Mg2Ni3O8 [C2/m], N dopant on an O site (next to 1 Mg and 2 Ni), 1 in every 16 substituted / PBEsol / substitutional energy 3.37 eV
MgRh4TiZn2 [P4/mmm], Cd dopant on a Zn site (site 1 of 2), 1 in every 8 substituted / r2SCAN / density of states N(E) averaged over approximately EF ± 0.4 eV 0.397 states/eV per atom
Ta3Mn [P4/mmm], (110) surface, 8.8 Å film / r2SCAN / density of states N(E) averaged over approximately EF ± 0.2 eV 0.922 states/eV per atom
Ba3ZrTa2O9 [P4/mmm], neutral O vacancy (site 3 of 4), 30-atom cell, from the pure elements / HSE06 (remark: doubtful: it includes the strain energy of another functional's geometry) / defect formation energy 6.90 eV
AgHfInPd [F-43m] / r2SCAN / cell length a 6.625 Å / ρ 11.59 g cm⁻³ / mean nearest-neighbor separation 2.869 Å / shortest nearest-neighbor distance 2.869 Å
Ni9Ti2Zn [P4/mmm] / r2SCAN / density of states N(E) averaged over approximately EF ± 0.4 eV 0.854 states/eV per atom / largest on-site spin moment 0.006 μ_B
monoclinic Ge2In2O7, Ag dopant on an In site, 1 in every 6 substituted / r2SCAN / cell length a 6.538 Å / cell length b 8.928 Å / c 4.957 Å / average bond length at the dopant site (6 nearest neighbors) 2.179 Å / atomic volume change ΔΩ/Ω0 -0.348 %
AgCd2GaSe4 [I-42m], (100)-oriented surface, 9.0 Å thin film / HISS / valence band maximum below the vacuum level 6.74 eV
AlCoGa3RuSc3 [P-6] / PBEsol / density of states N(E) averaged over approximately EF ± 0.4 eV 0.580 states/eV per atom / energy relative to the composition-weighted average of Sc3RuCoGa4 and Sc3RuCoAl4 in their P-6 forms 30.36 meV atom⁻¹
Rh2Y2Zn [C2/c], (100)-oriented surface, 4.8 Å thin film / HSE06 / density of states N(E) averaged over approximately EF ± 0.2 eV 0.538 states/eV per atom
AuBiOS [Cmme], neutral Bi-on-S antisite, supercell of 32 atoms / PBEsol / average outward breathing displacement of the defect's nearest neighbours 0.294 Å / largest displacement magnitude among host-lattice atoms 0.349 Å
AlF4Na [Cmcm], (110)-oriented surface, 7.1 Å thin film / vdW-DF2 / CBM depth below vacuum 2.56 eV
MoRh2Co [Amm2] / HSE06 / calculated energy band gap 0.00 eV
Mo2SiGe3 [Cm], neutral Ge vacancy (next to 5 Ge and 5 Mo), 36-atom cell, from the pure elements / PET-MAD-S 1.6 (machine-learned potential) / defect formation energy 1.14 eV
Al2CoCu [Fm-3m], Zn dopant on a Cu site, 1 in every 8 substituted / rev-vdW-DF2 / density of states N(E) averaged over approximately EF ± 0.4 eV 0.508 states/eV per atom
C3HfTi5 [C2/m], neutral vacant C site (site 4 of 4), supercell of 36 atoms / HSE06 / density of states N(E) averaged over approximately EF ± 0.4 eV 0.466 states/eV per atom
Cu2NiO5Si [C2/m], neutral vacant O site (site 1 of 4), supercell of 36 atoms / HSEsol / calculated maximum bandgap in the neighbourhood of the Fermi energy 1.904 eV / calculated energy gap between occupied and unoccupied states 1.904 eV / net spin magnetic moment per cell 14 μ_B / largest on-site spin moment 1.742 μ_B
CdHg2S4Zn [I-42m], (100)-oriented surface, 8.6 Å thin film / HSE06 / calculated Eg (direct) 1.971 eV
Ni3Ta2 [P4/nmm] / MACE-MPA-0 (machine-learned potential) / lowest ω_opt(Γ) (< 0 if imaginary) 57.84 1/cm
FeKMo2O8 [P-3m1], (10-10)-oriented surface, 14.8 Å thin film / HSE06 / CBM depth below vacuum 4.12 eV
BFeY [P4/nmm], neutral vacant B site, 24-atom host supercell, chemical potentials taken from the elemental phases / MACE-MPA-0 (machine-learned potential) / defect formation energy 2.04 eV
Ba3CaMg2 [P4/mmm], neutral vacant Mg site, supercell of 24 atoms / vdW-DF-C09 / density of states N(E) averaged over approximately EF ± 0.4 eV 1.089 states/eV per atom
H4ISb [P4/nmm] / HSE06+D3 (remark: doubtful: the differences between the cells may be largely numerical noise or rounding) / bulk elastic modulus 15 GPa
HfO4Zr7 [Cm] / r2SCAN+rVV10 / enthalpy of formation -2.01 eV atom⁻¹
Cu2Ga2S3Te [C2], Sb dopant on a S site (site 1 of 2), 1 in every 12 substituted / PBEsol / calculated energy gap between occupied and unoccupied states 0.000 eV
Hf2Mn3Fe [P63/mmc], (10-10) surface, 8.3 Å film / r2SCAN (remark: doubtful) / calculated energy band gap 0.00 eV
Pt2S3Se, Cl dopant on a S site (site 3 of 3) in a sheet, 1 in every 18 substituted / PET-OMat-S (machine-learned potential) / substitutional energy 0.15 eV
Pd3Pt4Sb [I4/mmm], (100)-oriented surface, 7.9 Å thin film / HSE06 / work function φ 5.12 eV
Ge2MgSrZn2 [P-3m1], neutral vacant Ge site, supercell of 24 atoms / PBEsol / density of states N(E) averaged over approximately EF ± 0.4 eV 0.240 states/eV per atom
Sr6InAl [I4/mmm], (100) surface, 11.4 Å film / LDA (remark: doubtful: it includes the strain energy of another functional's geometry) / E_surf 0.63 J m-2
MoS3Se5W3 [P3m1], neutral vacant Se site (site 5 of 5), 36-atom host supercell, chemical potentials taken from the elemental phases / r2SCAN+D3(BJ) / defect formation energy 2.98 eV
Ba4BiSe2 [I4_1/amd], Zr dopant on a Ba site, 1 in every 16 substituted / HSE06 / density of states N(E) averaged over approximately EF ± 0.4 eV 0.549 states/eV per atom